First-principles data

compound, case, functional, result
[Ru(HO2)3(H2O)3] species in an aqueous medium, "octahedral, doublet, ligand bound by 3 O, protonated at O ×3; ligand, in any protonation state: peroxide", B3LYP-D4/C-PCM with no outer waters, d(O–H) of the most positively charged hydrogen 0.972 Å; zero-point energy correction 333.9 kJ mol⁻¹; CN of Ru 6
[As(C3H2O4)(OH)4]⁻(aq), "trigonal bipyramidal, singlet, ligand bound by 1 carboxyl O; ligand, in any protonation state: malonate", B3LYP-D4/C-PCM with no outer waters, d(O–H) of the most positively charged hydrogen 0.975 Å; zero-point energy correction 292.1 kJ mol⁻¹; CN of As 5
aqueous species MoO3(C2H3O2)2(H2O)²⁻, "distorted octahedral, singlet, ligand bound by 2 carboxyl O; ligand, in any protonation state: acetate", B3LYP-D4/C-PCM with no outer waters, d(O–H) of the most positively charged hydrogen 1.000 Å; zero-point energy correction 356.3 kJ mol⁻¹; CN of Mo 6
[In(H2P2O7)(H2O)5]⁺ cation in water, "octahedral, singlet, ligand bound by 1 phosphoryl O, protonated at phosphoryl O ×2; ligand, in any protonation state: pyrophosphate", B3LYP-D4/C-PCM with no outer waters, d(O–H) of the most positively charged hydrogen 0.973 Å; zero-point energy correction 466.8 kJ mol⁻¹; CN of In 6